Simulation summary

1. α-cristobalite SiO2(101) with 4.9 single silanols per nm², reaction O-SiH2I* + H2O → O-SiH2(OH)* + HI (co-reactant's ligand exchange; following O-H* + SiH2I2 → O-SiH2I* + HI; the grafted Si is bonded to one O of the surface), 1.63 nm² cell: transition-state theory on r2SCAN+rVV10 (remark: this method missed its lab check on barriers) lg(r/s⁻¹) per free surface site, gas → TS, 1 Torr, 100 °C 2.4, lg(r/s⁻¹) per free surface site, gas → TS, 1 Torr, 200 °C 2.1, lg(r/s⁻¹) per free surface site, gas → TS, 1 Torr, 300 °C 1.9, lg(r/s⁻¹) per free surface site, gas → TS, 1 Torr, 400 °C 1.7, log10 k (s⁻¹) for barrier crossing from the adsorbed state, 100 °C 4.4, log10 k (s⁻¹) for barrier crossing from the adsorbed state, 200 °C 6.0
2. 2×1-reconstructed clean Si(001), reaction PH3(g) → PH2* + H* (dissociative adsorption) at neighbouring atoms of two dimers in one row (bare Ge and bare Ge), 2.36 nm² slab cell: transition-state theory on HSE06-D3(BJ)//r2SCAN+rVV10 (remark: r2SCAN+rVV10 missed its lab check on barriers; a state with two lone dangling bonds may have a lower, spin-polarized form) lg(r/s⁻¹) per free surface site, gas → TS, 1 Torr, 600 °C 4.7, lg(r/s⁻¹) per free surface site, gas → TS, 1 Torr, 800 °C 4.4, lg(r/s⁻¹) per free surface site, gas → TS, 1 Torr, 1000 °C 4.1